Computed values

crystal, space group, case, functional, remark, result
"substitutionally Al-doped w-CdSe (P6_3mc), Al on 6.25% of the Cd sites, 1.1×10²¹ cm⁻³", -, "periodic array of neutral dopants, at the undoped r2SCAN+rVV10 lattice, no spin-orbit coupling", HSE06 on r²SCAN geometries, this method missed its lab check, electron optical mass 0.434 m_0; unscreened plasma frequency 1.87 eV
W vacancy in amorphous W64B20N16, -, mean over sites, r2SCAN, not checked against measurements; a learned potential made the glass; sites were chosen for an easy hop of the host's atom, energy barrier for a neighboring W atom to hop into the vacancy 0.88 eV
added bromine atom in amorphous Ru50Ta50, -, "in one cell, at the most stable site, with nearby atoms Ru 2.56, Ta 2.60, Ta 2.66, Ta 2.69, Ru 2.80, Ru 2.84, Ta 2.84, Ta 3.06 Å away, without zero-point energy", RPBE on rescaled r²SCAN geometries, "not checked against measurements; a most stable site has a host atom moved to another place, and a lower one may have been missed; a learned potential made the glass", "solution energy E_sol at the lowest-energy site (per atom, referenced to Br2 gas) 2.17 eV"
BN, F-43m, "complex of a carbon dopant on a boron site and interstitial hydrogen, charge -1, spin 1/2, about Cs symmetry, nucleus: B with 4 N at 1.53 to 1.57 Å, 2.21 Å from the atom with the most spin, mean of 2 alike", HSE06, this charge is never the stable one; in a test radical the isotropic part was over 25% off the all-electron value, boron-11 hyperfine tensor eigenvalue closest to zero 4.48 MHz; intermediate-magnitude principal value of A(¹¹B) 5.42 MHz; principal ¹¹B hyperfine coupling constant with the largest absolute value 8.87 MHz; core-polarization contribution to the ¹¹B isotropic hyperfine coupling constant -0.04 MHz
monoclinic ZrO2, P21/c, "Ta on Zr's site, charge 0, spin 1/2, about C1 symmetry, nucleus: Zr with 7 O at 2.06 to 2.27 Å, 3.47 Å from the atom with the most spin", r²SCAN on HSE06 geometries, hardly checked against measurements for such a metal; the isotropic part is numerically unsure by about 3 MHz; the isotropic part lacks core polarization; in a test radical the isotropic part was over 25% off the all-electron value, a_iso(⁹¹Zr) -2.83 MHz
single Cu atom adsorbed at a close-packed step of Pd(100), -, -, PBEsol, -, d(Pd)_min at the bottom of the step 2.47 Å; Bader charge at the foot of the step 0.22 e; absolute Hirshfeld spin moment at the foot of the step 0.00 Bohr magnetons
TaP, I41md, "freestanding 1.14-nm-thick (001)-oriented thin film, 8 atomic layers, unlike faces with the top one Ta-terminated, with 9 N atoms/nm² adsorbed in an ordered layer on the top face, 300 K, current along the more conductive in-plane <100> axis", PBEsol + non-self-consistent spin-orbit coupling on rescaled r²SCAN geometries, not checked against measurements, ballistic conductance per unit width for a Fermi level shift of -0.2 eV 8.34 G₀/nm; ballistic conductance per unit width for a Fermi level shift of -0.1 eV 7.82 G₀/nm; ballistic conductance per unit width for a Fermi level shift of +0.1 eV 4.51 G₀/nm; ballistic conductance per unit width for a Fermi level shift of +0.2 eV 4.18 G₀/nm
individual Ni adatom on Cu(100) at +1.5% (tensile) in-plane biaxial strain, -, -, r²SCAN+rVV10, -, energy change on exchange with a top-layer atom -0.337 eV
AlAs, F-43m, "in tension along [211], other stresses relaxed", r2SCAN, -, true tensile stress at 1% strain 1.19 GPa; true tensile stress at 2.5% strain 2.93 GPa; true tensile stress at 5% strain 5.75 GPa; true tensile stress at 7.5% strain 8.36 GPa; true tensile stress at 10% strain 10.7 GPa; true tensile stress at 12.5% strain 12.8 GPa
tetragonal GeO2, -, "gallium dopant on a germanium site, net spin 1 μB at charge 0 and 0 μB at charge -1", HSE06, -, ε(-/0) − Ev 0.24 eV; Ec − ε(-/0) 3.53 eV
AlNi3, Pm-3m, "migration of the phosphorus interstitial, on the way P takes a site of Ni and pushes that atom out, under 1 bar of P2, as if the solution stayed dilute and no compound formed", RPBE + harmonic transition-state theory on rescaled r²SCAN geometries and vibrations, "not checked against measurements; run without spin, though r2SCAN would give the crystal moments", log10 permeability in atoms/(m·s) at 400 °C 8.6; log10 permeability in atoms/(m·s) at 800 °C 12.0
Si(001)-2×1 without spectator adsorbates, -, "loss peak (mostly the symmetric Si-H stretch of SiH2 bonded to two Ge) in the infrared difference spectrum (after less before, reacting groups only, field normal to the surface, 20 cm-1 line width) of the step SiH2* → SiH* + H* (bridging neighbouring atoms of two dimers in one row (Ge and Ge)), 2.4 nm² cell", r²SCAN+rVV10, the product may have lower forms, band position (harmonic approximation) 2158 cm⁻¹